With GGA-PBEsol, we obtain for TiNb2V3N6 in P1 an electronic DOS in a window of about ±0.4 eV centered on the Fermi energy of 0.577 states/eV per atom.